With transition-state theory with Eckart tunneling on ωB97M-V//ωB97X-D3(BJ), we obtain for the insertion reaction SiH<sub>2</sub>I<sub>2</sub> + GeH<sub>2</sub> → GeH<sub>3</sub>SiHI<sub>2</sub> in the gas phase (remark: this method missed its lab check on rates; part of the path wasn't followed, so the barrier may be higher; overstated, as the saddle lies below the reactants; may be far slower at low pressure) a log10 k<sub>HPL</sub> at 100 °C (k in cm³/molecule/s) of -10.7, a log10 k<sub>HPL</sub> at 200 °C (k in cm³/molecule/s) of -11.3, a log10 k<sub>HPL</sub> at 300 °C (k in cm³/molecule/s) of -11.6 and a log10 k<sub>HPL</sub> at 400 °C (k in cm³/molecule/s) of -11.9.
Calculations on the gas-phase protolysis MoH2(EtCp)2 + HCOOH → MoH(EtCp)2(HCOO) + H2 with transition-state theory with Eckart tunneling on PW6B95-D3(BJ)//ωB97X-D3(BJ) (remark: the same calculation in ωB97M-V missed its lab check on rates) yield a log10 k<sub>HPL</sub> at 100 °C (k in cm³/molecule/s) of -32.4, a log10 k<sub>HPL</sub> at 200 °C (k in cm³/molecule/s) of -28.6, a log10 k<sub>HPL</sub> at 300 °C (k in cm³/molecule/s) of -26.1 and a log10 k<sub>HPL</sub> at 400 °C (k in cm³/molecule/s) of -24.3.
Calculations on the gas-phase oxidative addition MoHCp(CO)2 + H2 → MoH3Cp(CO)2 with transition-state theory with Eckart tunneling on ωB97M-V//ωB97X-D3(BJ) (remark: this method missed its lab check on rates; in ωB97M-V at 300 °C it's limited by collisions, so only an upper bound; overstated, as the saddle lies below the reactants; may be far slower at low pressure) yield a log10 k<sub>HPL</sub> at 100 °C (k in cm³/molecule/s) of -8.8, a log10 k<sub>HPL</sub> at 200 °C (k in cm³/molecule/s) of -8.8, a log10 k<sub>HPL</sub> at 300 °C (k in cm³/molecule/s) of -8.7 and a log10 k<sub>HPL</sub> at 400 °C (k in cm³/molecule/s) of -8.7.
With transition-state theory with Eckart tunneling on ωB97M-V//ωB97X-D3(BJ), we obtain for gas-phase ligand exchange between Ni(CH<sub>3</sub>)Cl and Al(CH<sub>3</sub>)<sub>3</sub> to form Ni(CH<sub>3</sub>)<sub>2</sub> and Al(CH<sub>3</sub>)<sub>2</sub>Cl (remark: not checked against measurements; overstated, as the saddle lies below the reactants) a log10 k<sub>HPL</sub> at 100 °C (k in cm³/molecule/s) of -10.5, a log10 k<sub>HPL</sub> at 200 °C (k in cm³/molecule/s) of -11.3, a log10 k<sub>HPL</sub> at 300 °C (k in cm³/molecule/s) of -11.8 and a log10 k<sub>HPL</sub> at 400 °C (k in cm³/molecule/s) of -12.1.